Calculated properties

compound; space group; system; functional; remark; isotropic ⁸⁹Y hyperfine coupling a [MHz]; axial ⁸⁹Y hyperfine coupling b (A∥ = a + 2b) [MHz]
C-type Y2O3; -; (Al_Y + Al_Y) complex, charge -1, spin 1/2, on the Y site with 6 O at a mean 2.28 Å and the Y site with 6 O at a mean 2.28 Å, about C1 symmetry, nucleus: Y with 6 O at 2.24 to 2.39 Å, 3.83 Å from the atom with the most spin; r2SCAN on HSE06 geometries; "hardly checked against measurements for such a metal; the orbital term is left out, and may be large; the isotropic part lacks core polarization"; -17.1; -2.51
HfO2; Pca21; Y on Hf's site next to a vacancy of O, charge 0, spin 1/2, on the O site with 3 Hf at a mean 2.10 Å, about C1 symmetry, nucleus: Y with 7 O at 2.21 to 3.01 Å, part of the defect, 3.79 Å from the atom with the most spin; PBEsol on HSE06 geometries; "hardly checked against measurements for such a metal; the electron may be partly the host's own; the isotropic part lacks core polarization"; -74.5; -6.14